Simulation summary

We ran r²SCAN+rVV10 on Ba<sub>3</sub>InS<sub>6</sub>Sm in R-3c, no. 167 and found that its rms vibrational amplitude of barium in the c direction at 298 K is 0.099 Å, its rms vibrational amplitude of barium in a direction perpendicular to c at 298 K is 0.098 Å, its rms vibrational amplitude of samarium in the c direction at 298 K is 0.078 Å, its rms vibrational amplitude of samarium in a direction perpendicular to c at 298 K is 0.091 Å, its rms vibrational amplitude of indium in the c direction at 298 K is 0.079 Å and its rms vibrational amplitude of indium in a direction perpendicular to c at 298 K is 0.092 Å.
When cinnabar-type mercury selenide in P3<sub>2</sub>21, no. 154 is calculated with r²SCAN+rVV10, the rms vibrational amplitude of mercury in the c direction at 298 K is 0.141 Å, the rms vibrational amplitude of mercury in a direction perpendicular to c at 298 K is 0.157 Å, the rms vibrational amplitude of selenium in the c direction at 298 K is 0.120 Å and the rms vibrational amplitude of selenium in a direction perpendicular to c at 298 K is 0.123 Å.
When BaNi(SeO3)2 in C2/c, No. 15 is calculated with r²SCAN+U, the root-mean-square displacement of barium atoms along a at 298 K is 0.114 Å, the RMS atomic displacement (Ba, b axis, 298 K) is 0.119 Å, the rms vibrational amplitude of barium in the c direction at 298 K is 0.096 Å, the root-mean-square displacement of nickel atoms along a at 298 K is 0.170 Å, the RMS atomic displacement (Ni, b axis, 298 K) is 0.087 Å and the rms vibrational amplitude of nickel in the c direction at 298 K is 0.106 Å.
We ran r2SCAN on Sr2GdCu2RuO8 in P4/mbm and found that its rms vibrational amplitude of strontium in the c direction at 298 K is 0.088 Å, its rms vibrational amplitude of strontium in a direction perpendicular to c at 298 K is 0.089 Å, its rms vibrational amplitude of gadolinium in the c direction at 298 K is 0.070 Å, its rms vibrational amplitude of gadolinium in a direction perpendicular to c at 298 K is 0.063 Å, its rms vibrational amplitude of copper in the c direction at 298 K is 0.081 Å and its rms vibrational amplitude of copper in a direction perpendicular to c at 298 K is 0.056 Å.
We ran r²SCAN+U on double perovskite YNMO and found that its root-mean-square displacement of manganese atoms along a at 298 K is 0.054 Å, its RMS atomic displacement (Mn, b axis, 298 K) is 0.053 Å, its rms vibrational amplitude of manganese in the c direction at 298 K is 0.053 Å, its root-mean-square displacement of oxygen atoms along a at 298 K is 0.073 Å, its RMS atomic displacement (O, b axis, 298 K) is 0.071 Å and its rms vibrational amplitude of oxygen in the c direction at 298 K is 0.073 Å.
We ran r2SCAN on silver plumbite in C2/c, no. 15 and found that its root-mean-square displacement of oxygen atoms along a at 298 K is 0.110 Å, its RMS atomic displacement (O, b axis, 298 K) is 0.141 Å and its rms vibrational amplitude of oxygen in the c direction at 298 K is 0.117 Å.
When ordered Mg<sub>0.5</sub>Zn<sub>0.5</sub>O in I-42d, no. 122 is calculated with r2SCAN, the rms vibrational amplitude of magnesium in the c direction at 298 K is 0.082 Å, the rms vibrational amplitude of magnesium in a direction perpendicular to c at 298 K is 0.081 Å, the rms vibrational amplitude of zinc in the c direction at 298 K is 0.086 Å, the rms vibrational amplitude of zinc in a direction perpendicular to c at 298 K is 0.083 Å, the rms vibrational amplitude of oxygen in the c direction at 298 K is 0.084 Å and the rms vibrational amplitude of oxygen in a direction perpendicular to c at 298 K is 0.082 Å.
When Co<sub>3</sub>MgMnO<sub>8</sub> in C2, no. 5 is calculated with r²SCAN+U, the root-mean-square displacement of manganese atoms along a at 298 K is 0.052 Å, the RMS atomic displacement (Mn, b axis, 298 K) is 0.051 Å, the rms vibrational amplitude of manganese in the c direction at 298 K is 0.066 Å, the root-mean-square displacement of oxygen atoms along a at 298 K is 0.065 Å, the RMS atomic displacement (O, b axis, 298 K) is 0.064 Å and the rms vibrational amplitude of oxygen in the c direction at 298 K is 0.073 Å.
We ran r²SCAN+rVV10 on Ac2GeCl2 in P-3m1 and found that its rms vibrational amplitude of actinium in the c direction at 298 K is 0.093 Å, its rms vibrational amplitude of actinium in a direction perpendicular to c at 298 K is 0.088 Å, its rms vibrational amplitude of germanium in the c direction at 298 K is 0.093 Å, its rms vibrational amplitude of germanium in a direction perpendicular to c at 298 K is 0.087 Å, its rms vibrational amplitude of chlorine in the c direction at 298 K is 0.113 Å and its rms vibrational amplitude of chlorine in a direction perpendicular to c at 298 K is 0.111 Å.
We ran r2SCAN on BeCdSn2P4 in I-4, No. 82 and found that its rms vibrational amplitude of beryllium in the c direction at 298 K is 0.099 Å, its rms vibrational amplitude of beryllium in a direction perpendicular to c at 298 K is 0.101 Å, its rms vibrational amplitude of cadmium in the c direction at 298 K is 0.104 Å, its rms vibrational amplitude of cadmium in a direction perpendicular to c at 298 K is 0.105 Å, its rms vibrational amplitude of tin in the c direction at 298 K is 0.085 Å and its rms vibrational amplitude of tin in a direction perpendicular to c at 298 K is 0.088 Å.
We ran r²SCAN+U on Li3CrO4 in P212121 and found that its root-mean-square displacement of lithium atoms along a at 298 K is 0.125 Å, its RMS atomic displacement (Li, b axis, 298 K) is 0.110 Å, its rms vibrational amplitude of lithium in the c direction at 298 K is 0.111 Å, its root-mean-square displacement of chromium atoms along a at 298 K is 0.079 Å, its RMS atomic displacement (Cr, b axis, 298 K) is 0.078 Å and its rms vibrational amplitude of chromium in the c direction at 298 K is 0.079 Å.
We ran r²SCAN+rVV10 on BiIn<sub>2</sub>Se<sub>4</sub> in P4/nnc, no. 126 and found that its rms vibrational amplitude of bismuth in the c direction at 298 K is 0.124 Å, its rms vibrational amplitude of bismuth in a direction perpendicular to c at 298 K is 0.125 Å, its rms vibrational amplitude of indium in the c direction at 298 K is 0.098 Å, its rms vibrational amplitude of indium in a direction perpendicular to c at 298 K is 0.146 Å, its rms vibrational amplitude of selenium in the c direction at 298 K is 0.128 Å and its rms vibrational amplitude of selenium in a direction perpendicular to c at 298 K is 0.125 Å.
We ran r²SCAN+rVV10 on Br<sub>4</sub>C<sub>6</sub>NaO<sub>2</sub> in P2<sub>1</sub>/c, no. 14 and found that its root-mean-square displacement of oxygen atoms along a at 298 K is 0.104 Å, its RMS atomic displacement (O, b axis, 298 K) is 0.170 Å, its rms vibrational amplitude of oxygen in the c direction at 298 K is 0.174 Å, its root-mean-square displacement of bromine atoms along a at 298 K is 0.162 Å, its RMS atomic displacement (Br, b axis, 298 K) is 0.155 Å and its rms vibrational amplitude of bromine in the c direction at 298 K is 0.155 Å.
When Co2Si-type distrontium germanide is calculated with r2SCAN, the root-mean-square displacement of strontium atoms along a at 298 K is 0.130 Å, the RMS atomic displacement (Sr, b axis, 298 K) is 0.131 Å, the rms vibrational amplitude of strontium in the c direction at 298 K is 0.122 Å, the root-mean-square displacement of germanium atoms along a at 298 K is 0.124 Å, the RMS atomic displacement (Ge, b axis, 298 K) is 0.117 Å and the rms vibrational amplitude of germanium in the c direction at 298 K is 0.113 Å.
When Pd3Te2 in Cmcm is calculated with r2SCAN, the root-mean-square displacement of palladium atoms along a at 298 K is 0.128 Å, the RMS atomic displacement (Pd, b axis, 298 K) is 0.106 Å, the rms vibrational amplitude of palladium in the c direction at 298 K is 0.103 Å, the root-mean-square displacement of tellurium atoms along a at 298 K is 0.101 Å, the RMS atomic displacement (Te, b axis, 298 K) is 0.101 Å and the rms vibrational amplitude of tellurium in the c direction at 298 K is 0.099 Å.
When brownmillerite Fe<sub>2</sub>O<sub>5</sub>Sr<sub>2</sub> in Ima2, no. 46 is calculated with r²SCAN+U, the root-mean-square displacement of oxygen atoms along a at 298 K is 0.088 Å, the RMS atomic displacement (O, b axis, 298 K) is 0.088 Å and the rms vibrational amplitude of oxygen in the c direction at 298 K is 0.092 Å.
We ran r2SCAN on Sr2YNbO6 in P21/c and found that its root-mean-square displacement of niobium atoms along a at 298 K is 0.058 Å, its RMS atomic displacement (Nb, b axis, 298 K) is 0.058 Å, its rms vibrational amplitude of niobium in the c direction at 298 K is 0.058 Å, its root-mean-square displacement of oxygen atoms along a at 298 K is 0.090 Å, its RMS atomic displacement (O, b axis, 298 K) is 0.093 Å and its rms vibrational amplitude of oxygen in the c direction at 298 K is 0.092 Å.
We ran r2SCAN on AsMgNa in P4/nmm, no. 129 and found that its rms vibrational amplitude of sodium in the c direction at 298 K is 0.131 Å, its rms vibrational amplitude of sodium in a direction perpendicular to c at 298 K is 0.196 Å, its rms vibrational amplitude of magnesium in the c direction at 298 K is 0.119 Å, its rms vibrational amplitude of magnesium in a direction perpendicular to c at 298 K is 0.096 Å, its rms vibrational amplitude of arsenic in the c direction at 298 K is 0.100 Å and its rms vibrational amplitude of arsenic in a direction perpendicular to c at 298 K is 0.098 Å.
When BaO<sub>4</sub>SrTi in I4mm, no. 107 is calculated with r2SCAN, the rms vibrational amplitude of barium in the c direction at 298 K is 0.067 Å, the rms vibrational amplitude of barium in a direction perpendicular to c at 298 K is 0.076 Å, the rms vibrational amplitude of strontium in the c direction at 298 K is 0.077 Å, the rms vibrational amplitude of strontium in a direction perpendicular to c at 298 K is 0.093 Å, the rms vibrational amplitude of titanium in the c direction at 298 K is 0.071 Å and the rms vibrational amplitude of titanium in a direction perpendicular to c at 298 K is 0.070 Å.
We ran r2SCAN on AuFe in P4/mmm, no. 123 and found that its rms vibrational amplitude of iron in the c direction at 298 K is 0.072 Å, its rms vibrational amplitude of iron in a direction perpendicular to c at 298 K is 0.096 Å, its rms vibrational amplitude of gold in the c direction at 298 K is 0.095 Å and its rms vibrational amplitude of gold in a direction perpendicular to c at 298 K is 0.076 Å.
We ran r2SCAN on As<sub>2</sub>Cu<sub>5</sub>O<sub>10</sub> in P-1, no. 2 and found that its root-mean-square displacement of oxygen atoms along a at 298 K is 0.092 Å, its RMS atomic displacement (O, b axis, 298 K) is 0.093 Å and its rms vibrational amplitude of oxygen in the c direction at 298 K is 0.103 Å.
We ran r²SCAN+rVV10 on barium hexathiohypodiphosphate in P2<sub>1</sub>/c, no. 14 and found that its root-mean-square displacement of sulfur atoms along a at 298 K is 0.119 Å, its RMS atomic displacement (S, b axis, 298 K) is 0.135 Å and its rms vibrational amplitude of sulfur in the c direction at 298 K is 0.113 Å.
When Na3GeTe3 in P21/c is calculated with r²SCAN+rVV10, the root-mean-square displacement of sodium atoms along a at 298 K is 0.183 Å, the RMS atomic displacement (Na, b axis, 298 K) is 0.232 Å, the rms vibrational amplitude of sodium in the c direction at 298 K is 0.221 Å, the root-mean-square displacement of germanium atoms along a at 298 K is 0.119 Å, the RMS atomic displacement (Ge, b axis, 298 K) is 0.123 Å and the rms vibrational amplitude of germanium in the c direction at 298 K is 0.135 Å.
We ran r2SCAN on CuIn5S8 in C2 and found that its root-mean-square displacement of copper atoms along a at 298 K is 0.148 Å, its RMS atomic displacement (Cu, b axis, 298 K) is 0.147 Å, its rms vibrational amplitude of copper in the c direction at 298 K is 0.143 Å, its root-mean-square displacement of indium atoms along a at 298 K is 0.121 Å, its RMS atomic displacement (In, b axis, 298 K) is 0.116 Å and its rms vibrational amplitude of indium in the c direction at 298 K is 0.117 Å.
We ran r²SCAN+U+rVV10 on Cl<sub>3</sub>CrRb in C2/c, no. 15 and found that its root-mean-square displacement of chlorine atoms along a at 298 K is 0.151 Å, its RMS atomic displacement (Cl, b axis, 298 K) is 0.155 Å and its rms vibrational amplitude of chlorine in the c direction at 298 K is 0.159 Å.
When V2C in Pbcn is calculated with r2SCAN, the root-mean-square displacement of vanadium atoms along a at 298 K is 0.057 Å, the RMS atomic displacement (V, b axis, 298 K) is 0.056 Å, the rms vibrational amplitude of vanadium in the c direction at 298 K is 0.057 Å, the root-mean-square displacement of carbon atoms along a at 298 K is 0.062 Å, the RMS atomic displacement (C, b axis, 298 K) is 0.062 Å and the rms vibrational amplitude of carbon in the c direction at 298 K is 0.059 Å.
When BaUO4 in Pbcm is calculated with r2SCAN, the root-mean-square displacement of oxygen atoms along a at 298 K is 0.101 Å, the RMS atomic displacement (O, b axis, 298 K) is 0.108 Å and the rms vibrational amplitude of oxygen in the c direction at 298 K is 0.105 Å.
When As<sub>3</sub>Ba<sub>2</sub>Cd<sub>2</sub> in C2/m, no. 12 is calculated with r²SCAN+rVV10, the root-mean-square displacement of arsenic atoms along a at 298 K is 0.097 Å, the RMS atomic displacement (As, b axis, 298 K) is 0.101 Å and the rms vibrational amplitude of arsenic in the c direction at 298 K is 0.094 Å.
When Ba3Fe2WO9 in P63mc is calculated with r²SCAN+U, the rms vibrational amplitude of oxygen in the c direction at 298 K is 0.091 Å and the rms vibrational amplitude of oxygen in a direction perpendicular to c at 298 K is 0.089 Å.
We ran r²SCAN+U on Mg2MnO4 in Cmmm and found that its root-mean-square displacement of oxygen atoms along a at 298 K is 0.067 Å, its RMS atomic displacement (O, b axis, 298 K) is 0.065 Å and its rms vibrational amplitude of oxygen in the c direction at 298 K is 0.063 Å.
When Au<sub>2</sub>F<sub>8</sub>Pt in P-1, no. 2 is calculated with r²SCAN+rVV10, the root-mean-square displacement of platinum atoms along a at 298 K is 0.092 Å, the RMS atomic displacement (Pt, b axis, 298 K) is 0.094 Å, the rms vibrational amplitude of platinum in the c direction at 298 K is 0.092 Å, the root-mean-square displacement of gold atoms along a at 298 K is 0.082 Å, the RMS atomic displacement (Au, b axis, 298 K) is 0.103 Å and the rms vibrational amplitude of gold in the c direction at 298 K is 0.101 Å.
We ran r2SCAN on Cm<sub>6</sub>HfO<sub>12</sub> in R-3, no. 148 and found that its r.m.s. atomic displacement √⟨u_c²⟩ of Cm in the c direction at T = 298 K is 0.063 Å, its Cm rms vibrational amplitude normal to the c-axis at 298 K is 0.065 Å, its rms vibrational amplitude of hafnium in the c direction at 298 K is 0.062 Å, its rms vibrational amplitude of hafnium in a direction perpendicular to c at 298 K is 0.059 Å, its rms vibrational amplitude of oxygen in the c direction at 298 K is 0.082 Å and its rms vibrational amplitude of oxygen in a direction perpendicular to c at 298 K is 0.084 Å.